Computed values

H_i in amorphous InGaZnO4 generated with a cooling rate of 3 K/ps (model 4 (168 atoms/cell)) was studied in DD-PBE0 + transition-state theory with r²SCAN prefactors (remark: a learned potential made the glass; the activation energy is too high, to judge by measurements), where its Arrhenius E_a of defect diffusivity D, charge +1, 100–400 °C equals 1.23 eV and its log10 of the frequency factor D_0 for diffusion in cm²/s, charge +1, 100–400 °C equals -1.3.

Within r²SCAN + transition-state theory, H_i in a-In-Ga-O (In:Ga = 2:1) (model 5 (180 atoms/cell)) (remark: a learned potential made the glass; the activation energy is too high, to judge by measurements) is found to have an Arrhenius E_a of defect diffusivity D, charge +1, 100–400 °C of 1.29 eV and a log10 of the frequency factor D_0 for diffusion in cm²/s, charge +1, 100–400 °C of -1.4.